* La2ScZrSnSiN in C2/m, monoclinic: r²SCAN formation energy -1.17 eV/atom
* SrLuGaSiO6 in P21/c, monoclinic: r²SCAN formation energy -3.13 eV/atom
* SnSb6 in R-3m: r2SCAN+rVV10 formation energy 0.04 eV/atom
* SrB2C2 in I4/mcm, tetragonal: r²SCAN formation energy -0.38 eV/atom
* Cu2O in Fd-3m: r²SCAN formation energy -0.27 eV/atom [experiment: Cu2O (cuprite, Pn-3m): formation enthalpy -168.6 kJ/mol (298 K)]
* LiAgZn2Si2O6(OH)2 in P1, triclinic: r2SCAN+D4 formation energy -1.95 eV/atom
* Na2SbOF5 in Pmn21, orthorhombic: r2SCAN+rVV10 formation energy -2.60 eV/atom
* Cs2La3Y3Ge5Se7 in P1, triclinic: r²SCAN formation energy -1.47 eV/atom
* Co6NbTe3 in P63/m, hexagonal: r²SCAN formation energy 0.05 eV/atom
* anatase HfO2 in I41/amd: r²SCAN formation energy -3.77 eV/atom [experiment: HfO2 (monoclinic, P21/c): formation enthalpy -1144.7 kJ/mol, or -3.9547 eV/atom (298 K)]
* TaW3N6 in P-31m: r²SCAN formation energy -0.42 eV/atom
* FeSi14H12 in P3, trigonal: r²SCAN formation energy 0.12 eV/atom
* GaGeH3CO3 in P-1, triclinic: r2SCAN+D4 formation energy -1.08 eV/atom
* Nb2MoO8 in Cmcm, orthorhombic: r2SCAN+rVV10 formation energy -2.53 eV/atom
* Zr18O4N17 in C2/m, monoclinic: PBEsol formation energy -2.07 eV/atom
* Ta6Au2C3 in R-3m: r²SCAN formation energy -0.54 eV/atom
* SrO in P63/mmc: HSE06 formation energy -2.73 eV/atom [experiment: SrO (NaCl type, Fm-3m): formation enthalpy -592 kJ/mol (298 K)]
* ScTaN in P4/nmm: r²SCAN formation energy -1.42 eV/atom
* YMg4Te6 in P-3m1: r²SCAN formation energy -1.06 eV/atom
* AgHgI2 in P-1, triclinic: HSE06+D3 formation energy -0.28 eV/atom
* CsCuTiSeS2 in C2221, orthorhombic: r2SCAN+rVV10 formation energy -1.27 eV/atom
* Ta4AlSiB4 in P2/c, monoclinic: r²SCAN formation energy -0.68 eV/atom
* InVI3 in P63/mmc: r2SCAN+rVV10 formation energy -0.64 eV/atom
* Mo3Pd3C in C2/m, monoclinic: revTPSS formation energy -0.09 eV/atom